{"compound": "tetragonal TaTiBa2O6", "space_group": "P4/mmm", "method": "PBEsol", "bulk elastic modulus [GPa]": 182}